Simulation summary

When Cd<sub>2</sub>SrP<sub>2</sub> (space group P-3m1) is calculated with DFT-r2SCAN, the distance to the next valence band is 0.00 eV.

When Ba<sub>3</sub>LiN (space group P6<sub>3</sub>/mmc) is calculated with r²SCAN+rVV10, the hydrostatic bulk modulus is 13.0 GPa.

When NbLi<sub>4</sub>RbO<sub>5</sub> (space group P-1) is calculated with DFT-r2SCAN, the nearest neighbours (Nb–O) is 1.87 Å, the nearest neighbours (Li–O) is 1.89 Å and the nearest neighbours (Rb–Li) is 2.78 Å.

We ran r²SCAN+U+rVV10 shifted to the HSE06 gap on MoNaFr<sub>2</sub>Br<sub>6</sub> (space group Fm-3m) and found that its onset of direct absorption at 10 per μm is 4.11 eV, its direct absorption at 589 nm is 0.00 per μm and its efficiency of an ideal solar cell 0.5 μm thick by direct absorption is 0.6 %.

When CaGeTe<sub>2</sub> (space group Pm) is calculated with r²SCAN+rVV10, the distance to the next valence band is 1.14 eV.

When Ba2AgUO6 (space group C2/m) is calculated with DFT-r2SCAN, the energy above hull is 29 meV/atom, the cohesive energy is 5.66 eV/atom, the density is 7.34 g/cm³ and the formation energy with spin-orbit coupling is -2.740 eV/atom.

When PtCa<sub>2</sub>K<sub>3</sub>O<sub>6</sub> (space group C2/m) is calculated with DFT-r2SCAN, the resistivity times mean free path along worst axis is 117 ×10⁻¹⁶ Ω m² and the spin polarisation of current is -100 %.

We ran DFT-r2SCAN on YCu11Zn (space group C2/m) and found that its states at the Fermi level is 0.32 per eV per atom.

When NaEuHgSb (space group F-43m) is calculated with r²SCAN+rVV10, the electrons per atom (filled shells, Eu 5d) is 1.8, the electrons per atom (filled shells, Eu 4f) is 6.9, the band centre from the valence band top (filled shells, Eu 4f) is -0.41 eV, the electrons per atom (filled shells, Hg 5d) is 9.9, the band centre from the valence band top (filled shells, Hg 5d) is -7.80 eV and the electrons per atom (filled shells, Sb 5s) is 1.6.

We ran DFT-r2SCAN on Cu<sub>2</sub>MgSi<sub>2</sub> (space group I4/mmm) and found that its energy of formation is -0.1 eV per atom.

We ran DFT-r2SCAN on CuMoZr<sub>2</sub> (space group Fm-3m) and found that its nearest neighbours (Zr–Cu) is 2.86 Å and its nearest neighbours (Zr–Mo) is 2.86 Å.

We ran r²SCAN+rVV10 on RbGeH<sub>2</sub> (space group C2) and found that its mean Bader basin volume (Rb) is 30.2 Å³, its mean Bader basin volume (Ge) is 32.6 Å³ and its mean Bader basin volume (H) is 12.7 Å³.

We ran r²SCAN+U on RbLaCu2F8 (space group I422) and found that its largest spin moment within a sphere is 0.79 μB and its best other order less best altermagnet is -0.5 meV per magnetic atom.

We ran r²SCAN+U shifted to the HSE06 gap on InMnF<sub>5</sub> (space group C2/c) and found that its onset of direct absorption at 1 per μm is 4.52 eV, its theoretical onset above band gap is 0.78 eV, its onset of direct absorption at 10 per μm is 7.43 eV, its direct absorption at 589 nm is 0.00 per μm and its efficiency of an ideal solar cell 0.5 μm thick by direct absorption is 0.0 %.

When PaCdCl<sub>6</sub> (space group R-3) is calculated with r²SCAN+rVV10, the electrons per atom (filled shells, Cd 4d) is 10, the band centre from the valence band top (filled shells, Cd 4d) is -9.26 eV, the electrons per atom (filled shells, Pa 6d) is 2.1, the electrons per atom (filled shells, Pa 5f) is 1.8, the band centre from the valence band top (filled shells, Pa 5f) is -1.51 eV and the electrons per atom (filled shells, Cl 3p) is 5.4.

When monoclinic Rb2CaCdBr6 (space group P21/c, #14) is calculated with r²SCAN+rVV10, the electron mass (normal to the ab plane) is 0.46 m_e, the electron mass (along b) is 0.46 m_e and the electron mass (along a) is 0.54 m_e.